{"compound": "clean ruthenium (0001) surface", "system": "tetrakis(dimethylamido)hafnium adsorbed on a full inhibitor layer of acetic acid (bound by AcOH → C2H3O2* + ½ H2; 7.6 per nm²), in-plane cell area 1.57 nm²", "method": "r²SCAN+rVV10", "nearest molecule-to-inhibitor H-H distance [Å]": 2.26, "height of the precursor Hf atom above the topmost heavy atom of the undisturbed layer [Å]": 4.2, "net molecular charge in the adsorbed state (Bader partitioning) [e]": 0.01}